According to hybrid DFT (HSE06), a (101) slab of YAuBi2 (~8 Å thick ({112} of the parent tetragonal lattice), outermost Bi replaced by P) has an E_vac − EF of 4.2 eV.
At the hybrid DFT (HSE06) level, the (100) surface of Ba6Au2Al (Fmmm) (8.5 Å film) shows an E_vac − EF of 2.5 eV.
According to DFT (r2SCAN), the (100) surface of W3Mo (P4/nmm) (4.7 Å film) has an E_vac − EF of 3.9 eV.
At the BEEF-vdW level, a (110) slab of TaRh2Al (P4/mmm) (film thickness 6.1 Å) shows an E_vac − EF of 4.8 eV.